Compound  Case  Functional  Remark  Activation energy E_a (reference: reactants adsorbed separately) [eV]
the reaction Ru(acac)3* + O* → Ru(CH3C(O)CHC(CH2)O)(acac)2* + OH* on Ru(0001) precovered with 5.0 O per nm²  1.59 nm² cell, acac: acetylacetonate  r2SCAN+rVV10//rev-vdW-DF2  the same calculation in rev-vdW-DF2 missed its lab check on clean surfaces' barriers  1.37
reaction of adsorbed H2O with adsorbed O to give 2 adsorbed OH on Mo(110)  -  RPBE//rev-vdW-DF2  a lower minimum lies just before the saddle  0.45